Calculated properties

According to r2SCAN with semicore states, an O atom (bonded to 2 In, 1 Ga and 1 Zn at 1.80 to 2.48 Å) in InGaZnO4 in a low-density amorphous state at 5.53 g/cm³ (sample 5, generated by quenching, no defect introduced) (remark: such values missed their lab check; a learned potential made the glass) has a ¹⁷O quadrupole coupling C_Q (eQV_zz/h) of 2.76 MHz.